| Crystal | Case | Functional | Remark | +1/0 trap level above the valence band edge of amorphous InGaZnO₄ [eV] | 0/-1 trap level above the valence band edge of amorphous InGaZnO₄ [eV] |
|---|---|---|---|---|---|
| O-site C near the a-SiO₂/a-InGaZnO₄ interface | at a depth of 2.5 Å in amorphous InGaZnO₄ from interface 2 | HISS | one site in one model; a metastable level in HSE06; the glass itself may hold the carrier; includes a wider rearrangement of the stack; its depth differs with its charge; the same calculation in HSE06 missed its lab check | 3.12 | 3.15 |